Relaxed structures from a DFT study of the reaction SiH2Cl2* → SiH2Cl* + Cl* on Si-terminated CoSi2(111) precovered with 9.0 Cl per nm²

They can include metastable forms and reference structures, such as a clean host or a free molecule. Learned potentials proposed many of the starting structures, and made any amorphous part.

A slab (Cl10Co36Si72), relaxed in rev-vdW-DF2 with the first 54 atoms held:
118
Lattice="11.3475 0 0 -5.6737 9.8272 0 0 0 30" pbc="T T F"
Si 0 2.184 6
Si 3.783 2.184 6
Si 7.565 2.184 6
Si -1.891 5.46 6
Si 1.891 5.46 6
Si 5.674 5.46 6
Si -3.782 8.735 6
Si 0 8.735 6
Si 3.783 8.735 6
Co 1.891 1.092 6.772
Co 5.674 1.092 6.772
Co 9.456 1.092 6.772
Co 0 4.368 6.772
Co 3.783 4.368 6.772
Co 7.565 4.368 6.772
Co -1.891 7.643 6.772
Co 1.891 7.643 6.772
Co 5.674 7.643 6.772
Si 0 0 7.544
Si 3.783 0 7.544
Si 7.565 0 7.544
Si -1.891 3.276 7.544
Si 1.891 3.276 7.544
Si 5.674 3.276 7.544
Si -3.783 6.552 7.544
Si 0 6.552 7.544
Si 3.783 6.552 7.544
Si 1.891 1.092 9.088
Si 5.674 1.092 9.088
Si 9.456 1.092 9.088
Si 0 4.368 9.088
Si 3.783 4.368 9.088
Si 7.565 4.368 9.088
Si -1.891 7.643 9.088
Si 1.891 7.643 9.088
Si 5.674 7.643 9.088
Co 0 0 9.861
Co 3.783 0 9.861
Co 7.565 0 9.861
Co -1.891 3.276 9.861
Co 1.891 3.276 9.861
Co 5.674 3.276 9.861
Co -3.783 6.552 9.861
Co 0 6.552 9.861
Co 3.783 6.552 9.861
Si 0 2.184 10.633
Si 3.783 2.184 10.633
Si 7.565 2.184 10.633
Si -1.891 5.46 10.633
Si 1.891 5.46 10.633
Si 5.674 5.46 10.633
Si -3.782 8.735 10.633
Si 0 8.735 10.633
Si 3.783 8.735 10.633
Si 3.806 0.006 12.161
Si 7.591 0.006 12.172
Si 1.919 3.271 12.165
Si 5.703 3.283 12.18
Si 9.459 3.258 12.165
Si 0.021 6.537 12.164
Si 3.799 6.524 12.182
Si 7.564 6.525 12.171
Si -5.662 9.807 12.158
Co 0.002 2.151 12.925
Co -3.762 8.732 12.944
Co 3.801 2.201 12.963
Co 7.595 2.19 12.983
Co -1.898 5.446 12.964
Co 1.913 5.44 13.03
Co 5.676 5.439 13.033
Co 0.016 8.726 12.958
Co 3.794 8.734 12.975
Si 1.904 1.091 13.616
Si 5.686 1.093 13.619
Si -0.005 4.335 13.55
Si -1.881 7.643 13.605
Si 1.902 7.644 13.62
Si 5.689 7.649 13.602
Si 9.473 1.073 13.743
Si 3.794 4.357 13.806
Si 7.573 4.369 13.778
Si 0.028 2.175 15.208
Si 3.816 2.172 15.266
Si 7.648 2.186 15.273
Si -1.921 5.524 15.275
Si -3.76 8.751 15.274
Si 0.057 8.767 15.3
Si 3.833 8.764 15.319
Si 1.988 5.425 15.382
Si 5.682 5.364 15.365
Co 0.002 4.418 15.767
Co 5.708 7.581 15.83
Co -1.85 7.698 15.844
Co 1.908 1.119 15.871
Co 5.747 1.125 15.876
Co 1.94 7.638 15.853
Co 9.527 1.074 16.09
Co 7.626 4.366 16.131
Co 3.796 4.29 16.171
Si -1.769 3.338 16.511
Si 3.826 0.049 16.645
Si 0.025 6.573 16.606
Si 1.747 3.261 16.701
Si -3.734 6.626 16.681
Si 3.816 6.582 16.703
Si -5.584 9.735 16.69
Si 1.897 9.799 16.701
Si 5.727 3.131 16.817
Cl 9.687 2.107 18.239
Cl 4.223 3.569 18.341
Cl 7.181 3.818 18.345
Cl 3.82 0.095 18.723
Cl 1.268 3.283 18.74
Cl -0.037 6.547 18.681
Cl -3.522 6.877 18.732
Cl 3.765 6.816 18.767
Cl -5.392 9.564 18.752
Cl 1.707 9.663 18.77
